Calculated properties

HLE17 run on HgLiFrSe2 [I-4m2], Bi_Se defect, 1 out of 10 finished: net spin moment of the cell = 1 μB, largest spin moment on one atom = 0.453 μB
SCAN+rVV10 run on Al2GaInN4 [Amm2], neutral V_Ga defect, calculated in a cell of 32 atoms finished: net spin moment of the cell = 3.001 μB, largest spin moment on one atom = 0.524 μB
r2SCAN run on VSc2O5 [I-4], Ga_V defect (4-fold site), 1 out of 5 finished: net spin moment of the cell = 3 μB, largest spin moment on one atom = 0.635 μB
r²SCAN+rVV10 run on Co3Ir5Ru4 [P3m1] (remark: doubtful) finished: net spin moment of the cell = 16.27 μB
rVV10 run on GaIn3Se4 [P-1], Cd_In defect (site 3 of 3), 1 out of 12 (remark: doubtful: the moment doesn't fit the electron count, so bands are partly filled on this k-mesh) finished: net spin moment of the cell = 0.522 μB, largest spin moment on one atom = 0.034 μB
r²SCAN+D3(BJ)-ATM run on InBaLiCl6 [P312], neutral H_i defect, calculated in a cell of 27 atoms finished: net spin moment of the cell = 1 μB, largest spin moment on one atom = 0.346 μB
vdW-DF-cx run on MoCaO4 [C2/m], Lu_Ca defect (site 1 of 2), 1 out of 4 finished: net spin moment of the cell = 0.926 μB, largest spin moment on one atom = 0.244 μB
PBEsol run on InScLa2O6 [P21/c], Pb_In defect, 1 out of 4 finished: net spin moment of the cell = 0.972 μB, largest spin moment on one atom = 0.142 μB